Calculations on Re on Zr's site in ZrB2 [P6/mmm] with RPBE on r2SCAN geometries (remark: not checked against measurements; may not be converged with the cell's size) yield a Re impurity formation energy, referenced to bulk Re and bulk Zr of 3.82 eV.

Calculations on the elementary step C₂H₅* + O* → C₂H₄* + OH* on Ir(100) with r2SCAN+rVV10//rev-vdW-DF2 (remark: the same calculation in rev-vdW-DF2 missed its lab check; a lower path, on which other bonds change too, may exist) yield an activation barrier from reactants adsorbed at infinite separation of 0.70 eV.

Calculations on the Mn_Ga–S_N pair in hexagonal GaN (charge +1, Cs symmetry, local vibrational mode: the highest of 3, in a phonon gap) with PBEsol at r2SCAN's lattice (remark: its lab check passed, but had no case like this) yield a harmonic wavenumber ν̃ of 392 cm⁻¹.

With r2SCAN+rVV10 with HSE06 band edges, we obtain for Fe on Mg's site in MgZnSe2 [P-4m2] (an ordered alloy, in the growth that favours it most, with chemical potentials relative to the elements of -0.36 eV for Fe and -2.52 eV for Mg) (remark: the defect may not keep this charge in a larger cell; not checked against measurements) a charge-state +2 formation energy (EF at the VB maximum) of -0.17 eV.

With optB86b-vdW, we obtain for a bilayer of GaSe-type Ga2SSe (S-Ga-Ga-Se from the bottom) on PtSe2 sliding from AbC AbbA to AbC BccB stacking (sites lettered from the bottom, anions in capitals, strained to a common lattice) (remark: not checked against measurements; sensitive to the choice of valence shells) an interlayer binding energy (in AbC AbbA stacking) of 20.07 meV/Å², an activation energy for interlayer sliding from AbC AbbA stacking of 21.92 meV per unit cell, an energy barrier per interface area for sliding out of AbC AbbA stacking of 1.853 meV Å⁻², an E_barrier for interlayer sliding out of AbC BccB stacking of 13.07 meV per unit cell and a peak interlayer shear stress (out of AbC AbbA stacking) of 438 MPa.

With HSE06, we obtain for the Au_Si–Te_Si pair in c-Si (charge 0, spin 1/2, about Cs symmetry, nucleus: Si with 3 Si at 2.32 to 2.36 Å and 1 Au at 2.37 Å, 2.37 Å from the atom with the most spin, mean of 2 alike) (remark: the isotropic part lacks core polarization) an A_iso(²⁹Si) of -99.9 MHz and a silicon-29 dipolar hyperfine coupling constant (A∥ − A_iso)/2 of -22.2 MHz.

With PBEsol on HSE06 geometries, we obtain for the Hf_Si–P_Si pair in beta-Si₃N₄ (charge 0, spin 1/2, about C1 symmetry, nucleus: Si with 4 N at 1.68 to 1.76 Å, 2.93 Å from the atom with the most spin) (remark: this charge is never the stable one) a ∫(ρ↑ − ρ↓) dV over the atom's Voronoi cell of 0.070 electrons.

With HSE06, we obtain for Tc on Ga's site in zinc-blende GaP [F-43m] (in its lowest form at each charge) (remark: not checked against measurements) a relaxation volume for q = +1, EF at the VBM of -0.2 Å^3, a relaxation volume at charge +1, Fermi level at the bottom of the conduction band of -3.4 Å^3, a dE_f/dε_∥ ((001) biaxial strain, tension positive, charge state +1, EF = E_VBM) of 1 meV/% and a rate of change of formation energy with axial tensile strain, stress applied along [110] only, charge +1, electron chemical potential at the valence band maximum of 1 meV/%.

Calculations on the Nb_Hf–Hᵢ pair in baddeleyite-type HfO₂ (charge state 0) with r2SCAN yield a net atomic charge from Bader analysis for one Hf atom 3.8 Å from the center of the defect of 2.65 e and a net atomic charge from Bader analysis for one O atom 4.3 Å from the center of the defect of -1.35 e.

With r2SCAN molecular dynamics, we obtain for a knocked-on tungsten atom in WSe₂ (2H stacking, CN = 6 (Se), 150-atom cell, 0 K, cell parameters from r2SCAN+rVV10, launched in the [-0.32 1 -0.68 -0.47] direction, 16° off the nearest bond, miss distance 0.7 Å from the Se atom 2.4 Å in front, one MD trajectory, 29.7 eV PKA) a PE at 9.15 fs, referenced to the perfect lattice of 3.40 eV, a PE at 13.53 fs, referenced to the perfect lattice of 7.34 eV, a PE at 18.46 fs, referenced to the perfect lattice of 10.98 eV, a PE at 28.35 fs, referenced to the perfect lattice of 8.33 eV, a PE at 41.4 fs, referenced to the perfect lattice of 9.34 eV and a PE at 62.58 fs, referenced to the perfect lattice of 13.95 eV.

With RPBE ΔSCF on r2SCAN+rVV10 geometries, we obtain for a surface Ni atom (bonded to 6 Si, and to Ti of the adsorbate; 1.3 Å below the adsorbate-free surface's top heavy atom; one of 2 alike) beside reacted TiI4 (split into I2Ti (on Ni and Si), I (on Si) and I (on Ni)) on bare NiSi(010), in the setting Pnma, whose b is the shortest axis (coverage 0.89 per nm²) (remark: its lab check passed, but had no case like this; the thin slab distorts; the surface is metastable, as it has a lower form; other products may be lower) a Ni 2p3/2 CLS relative to the substrate component of -0.51 eV.

Calculations on a C adatom on Mo(100) with transition-state theory on RPBE with PBEsol's prefactor (remark: the same calculation in r2SCAN+rVV10 missed its lab check on barriers; probably depends on the cell's size) yield a site-to-site jump frequency per path along the second-easiest direction at 25 °C of 7e-17 s⁻¹, a site-to-site jump frequency per path along the second-easiest direction at 100 °C of 5.3e-11 s⁻¹, a site-to-site jump frequency per path along the second-easiest direction at 250 °C of 0.00026 s⁻¹ and a site-to-site jump frequency per path along the second-easiest direction at 400 °C of 1.4 s⁻¹.

Calculations on a surface Co atom (bonded to 9 Co, and to O and C of the adsorbate; 0.1 Å above the adsorbate-free surface's top heavy atom) beside the adsorbed product of the step OMe* → O* + CH3* (earlier: OMe is adsorbed alone) on bare Co(0001) (coverage 1.19 per nm²) with r2SCAN ΔSCF on r2SCAN+rVV10 geometries (remark: its calibration, in a metal, may not carry over; the product may have lower forms; about the mean of a spin-split line) yield a Co 2p3/2 binding energy (referenced to the Fermi level, calibrated to one measured line) of 778.37 eV.

With r2SCAN+rVV10, we obtain for the reaction La-O + HF → La-F + H-O of one molecule with one La-O bond in glassy La₂Hf₂O₇ (one reaction site selected for a low transition state, bond length 2.39 Å, 8 O on the attacked La, 1 Hf and 2 La on the leaving O, angles to that bond at O of 100° and 115°) (remark: this method missed its lab check on reaction energies; a learned potential made the glass; other bonds change too; the search is unsure in glasses with a metal; the molecule falls apart with no barrier; the attacked bond doesn't fully break; the energy may include a settling of the glass) an overall reaction energy from the free gas molecule and guest-free glass to the product (negative if downhill) of -1.47 eV.

Calculations on Ag at the Ir/TiN coincidence phase boundary with (111) planes facing each other and Ti-terminated TiN (interfacial solute density of one atom per 1.02 nm², 16:13 surface cells in coincidence at 13.9°, TiN side strained by 0.8% and 0.8%) with r2SCAN (remark: this method missed its lab check; an idealized interface, with no sites tried inside the TiN; the conductor would break within itself first) yield an effect of solute on work of separation, per solute atom, Rice-Wang (positive = cohesion-enhancing, negative = embrittling), Ir-side fracture surface carrying the solute of -1.03 eV and a change in ideal work of separation per area, solute remaining on the Ir surface of -0.16 J m⁻².

Calculations on the reaction O-H* + Ta(OEt)5 → O-Ta(OEt)4* + EtOH (first ligand exchange) on (101) face of α-cristobalite (SiO₂) bearing 4.9 single silanols (≡Si–OH) per square nanometre (in-plane supercell area of 1.63 nm²) with r2SCAN+rVV10 yield a zero-point energy correction to the activation barrier from the adsorbed state of -0.06 eV, a ZPE correction to the TS energy (relative to separated reactants) of -0.07 eV, a ZPE correction to the pre-reaction adsorption energy of -0.01 eV and a ΔE_ZPE of reaction, separated products minus separated reactants of 0.00 eV.